{"compound": "OsTlOCl4", "space_group": "C2/m", "method": "rVV10", "volume [Å³/atom]": 22}
{"compound": "Ti2Ir9Ni", "space_group": "P4/mmm", "system": "neutral Ni monovacancy, supercell size: 48 atoms, reference: pure elements", "method": "DFT-r2SCAN", "formation energy [eV]": 1.7}
{"compound": "(11-20) Y4RuCu2Zn surface", "space_group": "R-3m", "system": "t_film = 4.9 Å", "method": "DFT-PBEsol", "density of states within about 0.2 eV of the Fermi level [states/eV per atom]": 0.958}
{"compound": "Ge5Se6", "space_group": "C2/m", "method": "PET-OMat-S (machine-learned potential)", "bulk modulus [GPa]": 37}
{"compound": "BiSb5Se3Te6", "space_group": "P3m1", "system": "neutral antisite Bi on the Se sublattice (next to 6 Sb), 45-atom supercell", "method": "r²SCAN+D3(BJ)", "mean outward shift of the defect site's first shell of neighbours [Å]": 0.067, "largest shift of a host atom [Å]": 0.128}
{"compound": "Au3Ag8", "space_group": "C2/m", "system": "(100) surface, 8.7 Å film", "method": "DFT-PBEsol", "surface energy [J/m2]": 1.2}
{"compound": "ZrTiNb2N4", "space_group": "P3m1", "system": "neutral N monovacancy (next to 3 Nb and 3 Zr), 32-atom supercell", "method": "DFT-r2SCAN", "density of states within about 0.4 eV of the Fermi level [states/eV per atom]": 0.349}
{"compound": "Fe3GaSi2", "space_group": "P6/mmm", "system": "neutral antisite Ga on the Si sublattice, supercell size: 36 atoms, reference: pure elements", "method": "DFT-HSE06", "remark": "doubtful: it includes the strain energy of another functional's geometry", "formation energy [eV]": 0.2}
{"compound": "PdAgO2", "space_group": "C2/m", "system": "(100) surface, 17.2 Å film", "method": "DFT-PBEsol", "surface energy [J/m2]": 1.0}
{"compound": "AgIn5", "system": "(010) film, about 13 Å thick, with Cd for the outermost In", "method": "optB88-vdW", "work function [eV]": 4.2}
{"compound": "In3GaBi4", "space_group": "P-43m", "system": "Si on the Ga site, on 1 of 4 sublattice sites", "method": "AM05", "remark": "doubtful: it includes the strain energy of another functional's geometry", "substitution energy [eV]": 0.9}
{"compound": "ZrMn6AlSn5", "space_group": "P-6m2", "system": "neutral antisite Zr on the Sn sublattice (site 1 of 4), supercell size: 39 atoms, reference: pure elements", "method": "WC", "remark": "doubtful: it includes the strain energy of another functional's geometry", "formation energy [eV]": -0.2}
{"compound": "(1 1 0) Y5NiAu4 surface", "space_group": "P4/mmm", "system": "t_film = 5.0 Å", "method": "DFT-r2SCAN", "density of states within about 0.2 eV of the Fermi level [states/eV per atom]": 0.950}
{"compound": "(1 0 0) Y4ScSb5 surface", "space_group": "I4/m", "system": "t_film = 14.4 Å", "method": "DFT-PBEsol", "work function [eV]": 4.2}
{"compound": "(1 1 0) Ba5Mg surface", "space_group": "P4/mmm", "system": "t_film = 6.1 Å", "method": "AM05", "remark": "doubtful", "density of states within about 0.2 eV of the Fermi level [states/eV per atom]": 1.065}
{"compound": "(1 0 0) IrSn4 surface", "space_group": "P4/nbm", "system": "t_film = 6.3 Å", "method": "DFT-r2SCAN", "remark": "doubtful", "density of states within about 0.2 eV of the Fermi level [states/eV per atom]": 0.522}